compound & space group & system & method & remark & result \\
\hline
Ru & P63/mmc & ordered alloy with Pb on 1 of 16 Ru sites, neutral Ru15Pb cell of symmetry P-6m2, in tension along [0001], other stresses relaxed & r2SCAN & run without spin, though a magnetic state lies lower at the highest stress & transverse strain perpendicular to the loading direction and to [2-1-10] at 1% tensile strain -0.3 %; transverse strain perpendicular to the loading direction and to [2-1-10] at 2.5% tensile strain -0.6 %; transverse strain perpendicular to the loading direction and to [2-1-10] at 5% tensile strain -1.1 %; transverse strain perpendicular to the loading direction and to [2-1-10] at 7.5% tensile strain -1.5 %; transverse strain perpendicular to the loading direction and to [2-1-10] at 8.8% tensile strain -1.8 %; transverse strain perpendicular to the loading direction and to [2-1-10] at 10% tensile strain -2.0 % \\
hexagonal tantalum nitride (TaN) & P-62m & ε-phase, [10-10] tension, all other stress components relaxed & r2SCAN & - & lateral strain ε_lat parallel to [-12-10] at 1% axial extension -0.3 %; lateral strain ε_lat parallel to [-12-10] at 2.5% axial extension -0.8 %; lateral strain ε_lat parallel to [-12-10] at 5% axial extension -1.7 %; lateral strain ε_lat parallel to [-12-10] at 7.5% axial extension -2.6 %; lateral strain ε_lat parallel to [-12-10] at 10% axial extension -3.4 %; lateral strain ε_lat parallel to [-12-10] at 12.5% axial extension -4.5 % \\